Q: What does TASK give for an O vacancy near the interface of amorphous Y2O3 on amorphous SiO2 (4.3 Å into the amorphous SiO2 from interface 1, at a site bonded to 2 Si) (remark: one site in one model; not converged with the cell's size; the same calculation in HSE06 missed its lab check)?
A: The E$_{t}$ − E$_{v}$ (+2/0), a-Y$_{2}$O$_{3}$ is 1.27 eV.